formula  symmetry  case  functional  largest local magnetic moment (spin contribution) [μ_B]
NiMn2SnO6  #146  +3% biaxial strain in the (0001) plane  MS2  4.162
BaFe2P4  #70  -  DFT-PBE  0.000
LiFeHf2O6  R3  -  r2SCAN+rVV10  3.940
KFeHf2O6  #38  -  DFT-PBE  3.895